DFT results

HfZrSe2Te2 (space group Pm), two-dimensional structure, 2-layer stack by LDA (remark: doubtful) -> workfunction 5.19 eV
HfWO4(010) (space group Cmmm), 10.4 Å thick by LDA -> workfunction 3.46 eV
PaC2 (space group I4/mmm), (001) surface, 6.1 Å film by r2SCAN -> workfunction 4.00 eV
HfTa2C3(10-10) (space group P-3m1), 8.3 Å thick by PBE -> workfunction 4.60 eV
PTaC2(11-20) (space group R3m), 9.1 Å thick by PBEsol -> workfunction 3.81 eV
Nb3AsP2 (space group Imm2), (010) surface, 5.1 Å film by PBE -> workfunction 4.55 eV
HfZrC(100) (space group Pmn21), 6.6 Å thick by LDA -> workfunction 3.40 eV
Cu3Sn(0001) (space group P63/mmc), 8.5 Å thick by vdW-DF-cx (remark: doubtful) -> workfunction 4.64 eV
IrRhAl2(110) (space group P4/mmm), 8.4 Å thick by PBEsol -> workfunction 5.04 eV
RuFe2Pd(110) (space group P4/mmm), 6.3 Å thick by PBEsol (remark: not the ground state) -> workfunction 4.89 eV
tetragonal WSi2 (space group I4/mmm), (001) surface, 3.9 Å film by PW91 -> workfunction 4.53 eV [lab value: WSi2 (I4/mmm): work function 4.7 eV (300 K)]
HfSnTeSSe2, sheet by PBE (remark: doubtful) -> workfunction 5.55 eV